Simulation summary

Hf(NEtMe)4 adsorbed on bare Pd(111) (coverage 0.61 per nm², intact) was studied in r2SCAN+rVV10, where its distortion energy of the surface on adsorption equals 0.36 eV, its E(adsorbate in adsorbed geometry) − E(relaxed free adsorbate) equals 1.47 eV, its interaction energy of the deformed adsorbate and surface equals -5.55 eV and its nonlocal correlation contribution to the adsorption energy (dispersion) equals -1.61 eV.
Within r2SCAN+rVV10, NH2 adsorbed on β-Si3N4(10-10) with 4.5 NH2 and 4.5 NH per nm² (non-dissociative adsorption, θ = 0.76 nm⁻²) is found to have a distortion energy of the surface on adsorption of 0.10 eV, an E(adsorbate in adsorbed geometry) − E(relaxed free adsorbate) of 0.00 eV, an interaction energy of the deformed adsorbate and surface of -0.48 eV, a nonlocal correlation contribution to the adsorption energy (dispersion) of -0.11 eV, a zero-point energy change upon adsorption (ΔZPE) of 0.06 eV and a highest adsorbate harmonic frequency of 3412 cm⁻¹.
Within r2SCAN+rVV10, N2H4 adsorbed on the hydroxylated (010) surface of β-Ga2O3 bearing 5.8 terminal OH/nm² and 5.8 bridging OH/nm² (non-dissociative adsorption, θ = 0.73 nm⁻²) is found to have a distortion energy of the surface on adsorption of 0.47 eV, an E(adsorbate in adsorbed geometry) − E(relaxed free adsorbate) of 0.03 eV, an interaction energy of the deformed adsorbate and surface of -2.07 eV, a nonlocal correlation contribution to the adsorption energy (dispersion) of -0.26 eV, a zero-point energy change upon adsorption (ΔZPE) of 0.11 eV and a highest adsorbate harmonic frequency of 3516 cm⁻¹.
Within r2SCAN+rVV10, CH4 adsorbed on bare ZrN(100) (coverage 0.73 per nm², intact) (remark: the program warned about an electronic state) is found to have a distortion energy of the surface on adsorption of 0.00 eV, an E(adsorbate in adsorbed geometry) − E(relaxed free adsorbate) of 0.01 eV, an interaction energy of the deformed adsorbate and surface of -0.30 eV, a nonlocal correlation contribution to the adsorption energy (dispersion) of -0.14 eV, a zero-point energy change upon adsorption (ΔZPE) of 0.04 eV and a highest adsorbate harmonic frequency of 3149 cm⁻¹.
Within r2SCAN+rVV10, ZnEt2 adsorbed on bare monoclinic ZrO2(001) (non-dissociative adsorption, θ = 0.93 nm⁻²) (remark: the surface is metastable, as it has a lower form) is found to have a distortion energy of the surface on adsorption of 0.60 eV, an E(adsorbate in adsorbed geometry) − E(relaxed free adsorbate) of 0.88 eV, an interaction energy of the deformed adsorbate and surface of -3.35 eV and a nonlocal correlation contribution to the adsorption energy (dispersion) of -0.58 eV.
O3 adsorbed on the bare (111) facet of Au (non-dissociative adsorption, θ = 0.86 nm⁻²) was studied in r2SCAN+rVV10 (remark: the real surface's reconstruction is left out), where its distortion energy of the surface on adsorption equals 0.19 eV, its E(adsorbate in adsorbed geometry) − E(relaxed free adsorbate) equals 0.56 eV, its interaction energy of the deformed adsorbate and surface equals -2.12 eV, its nonlocal correlation contribution to the adsorption energy (dispersion) equals -0.28 eV, its zero-point energy change upon adsorption (ΔZPE) equals 0.01 eV and its highest adsorbate harmonic frequency equals 908 cm⁻¹.
acetic acid adsorbed on α-cristobalite SiO2(101) with 4.9 Si-H per nm² (non-dissociative adsorption, θ = 0.61 nm⁻²) was studied in r2SCAN+rVV10 (remark: at best metastable, as a reacted form is lower in r2SCAN+rVV10), where its distortion energy of the surface on adsorption equals 0.04 eV, its E(adsorbate in adsorbed geometry) − E(relaxed free adsorbate) equals 0.01 eV, its interaction energy of the deformed adsorbate and surface equals -0.46 eV and its nonlocal correlation contribution to the adsorption energy (dispersion) equals -0.20 eV.
Within r2SCAN+rVV10, HBr adsorbed on F-terminated Si(111), with one F on each top Si atom (non-dissociative adsorption, θ = 0.87 nm⁻²) (remark: an idealized termination) is found to have a distortion energy of the surface on adsorption of 0.01 eV, an E(adsorbate in adsorbed geometry) − E(relaxed free adsorbate) of 0.00 eV, an interaction energy of the deformed adsorbate and surface of -0.13 eV, a nonlocal correlation contribution to the adsorption energy (dispersion) of -0.09 eV, a zero-point energy change upon adsorption (ΔZPE) of 0.02 eV and a highest adsorbate harmonic frequency of 2628 cm⁻¹.
Within r2SCAN+rVV10, Cl2 adsorbed on bare hexagonal La2O3(0001) (coverage 0.83 per nm², intact) (remark: partly dissociated, with a bond stretched by over 18%) is found to have a distortion energy of the surface on adsorption of 1.22 eV, an E(adsorbate in adsorbed geometry) − E(relaxed free adsorbate) of 1.30 eV, an interaction energy of the deformed adsorbate and surface of -3.75 eV, a nonlocal correlation contribution to the adsorption energy (dispersion) of -0.24 eV, a zero-point energy change upon adsorption (ΔZPE) of 0.03 eV and a highest adsorbate harmonic frequency of 502 cm⁻¹.
NH2 adsorbed at the bare WC(0001) surface terminated by W atoms (non-dissociative adsorption, θ = 1.14 nm⁻²) was studied in r2SCAN+rVV10 (remark: at best metastable, as a reacted form is lower in r2SCAN+rVV10), where its distortion energy of the surface on adsorption equals 0.07 eV, its E(adsorbate in adsorbed geometry) − E(relaxed free adsorbate) equals 0.01 eV, its interaction energy of the deformed adsorbate and surface equals -4.08 eV, its nonlocal correlation contribution to the adsorption energy (dispersion) equals -0.20 eV, its zero-point energy change upon adsorption (ΔZPE) equals 0.14 eV and its highest adsorbate harmonic frequency equals 3276 cm⁻¹.
Within r2SCAN+rVV10, (benzene)(1,3-cyclohexadiene)ruthenium adsorbed on W(110), with half a layer of O in threefold hollows (2×1) (non-dissociative adsorption, θ = 0.88 nm⁻²) (remark: partly dissociated, with a bond stretched by over 18%; at best metastable, as a reacted form is lower in r2SCAN+rVV10) is found to have a distortion energy of the surface on adsorption of 0.42 eV, an E(adsorbate in adsorbed geometry) − E(relaxed free adsorbate) of 3.88 eV, an interaction energy of the deformed adsorbate and surface of -5.26 eV and a nonlocal correlation contribution to the adsorption energy (dispersion) of -1.13 eV.
Within r2SCAN+rVV10, hexafluoroacetylacetone (enol) adsorbed on aminated monoclinic HfO2(001), with 3.8 bridging NH2 and 3.8 bridging OH per nm² (coverage 0.95 per nm², intact) (remark: the surface is metastable, as it has a lower form; at best metastable, as a reacted form is lower in r2SCAN+rVV10; a bond of the surface opens) is found to have a distortion energy of the surface on adsorption of 1.81 eV, an E(adsorbate in adsorbed geometry) − E(relaxed free adsorbate) of 2.35 eV, an interaction energy of the deformed adsorbate and surface of -5.30 eV and a nonlocal correlation contribution to the adsorption energy (dispersion) of -0.49 eV.
Within r2SCAN+rVV10, RuO4/GaN(10-10), clean surface (non-dissociative adsorption, θ = 1.01 nm⁻²) (remark: the gap nearly closes, so it's sensitive to the cell and method; at best metastable, as a reacted form is lower in r2SCAN+rVV10) is found to have a distortion energy of the surface on adsorption of 0.73 eV, an E(adsorbate in adsorbed geometry) − E(relaxed free adsorbate) of 2.59 eV, an interaction energy of the deformed adsorbate and surface of -5.58 eV, a nonlocal correlation contribution to the adsorption energy (dispersion) of -0.38 eV, a zero-point energy change upon adsorption (ΔZPE) of 0.02 eV and a highest adsorbate harmonic frequency of 951 cm⁻¹.
Within r2SCAN+rVV10, SiMe3(NMe2) adsorbed on bare tetragonal SrTiO3(001), TiO2-ended (non-dissociative adsorption, θ = 0.83 nm⁻²) (remark: the real surface's reconstruction is left out; at best metastable, as a reacted form is lower in r2SCAN+rVV10) is found to have a distortion energy of the surface on adsorption of 0.23 eV, an E(adsorbate in adsorbed geometry) − E(relaxed free adsorbate) of 0.20 eV, an interaction energy of the deformed adsorbate and surface of -2.04 eV and a nonlocal correlation contribution to the adsorption energy (dispersion) of -0.56 eV.
HN(CH3)2 on the bare (110) surface of GaP (non-dissociative adsorption, θ = 0.80 nm⁻²) was studied in r2SCAN+rVV10, where its distortion energy of the surface on adsorption equals 0.27 eV, its E(adsorbate in adsorbed geometry) − E(relaxed free adsorbate) equals 0.04 eV, its interaction energy of the deformed adsorbate and surface equals -1.93 eV and its nonlocal correlation contribution to the adsorption energy (dispersion) equals -0.27 eV.